Calculated properties

At the r2SCAN level, GaRhNiLaSb in P4/nmm shows a plasma energy ħω_p of 3.23 eV, a √⟨v_F²⟩ of 3.89 ×10⁵ m/s, a ρ0λ product of 20.2 ×10⁻¹⁶ Ω m², a smallest principal plasma frequency of 2.57 eV, a maximum Drude plasma frequency of 3.52 eV and a figure of merit ρλ along the optimal transport axis of 18.1 ×10⁻¹⁶ Ω m².